Simulation summary

Formula & Case & Theory & Remark & new C–Hf bond length in the product [Å] \\
\hline
HfF4 (amorphous) & ligand transfer F* + Zn(C2H5)2 → C2H5* + ZnF(C2H5), which hands C2H5 to a top Hf atom (originally bonded to 6 F), 1.39 nm² cell & r2SCAN+rVV10 & one site of one small amorphous model & 2.16 \\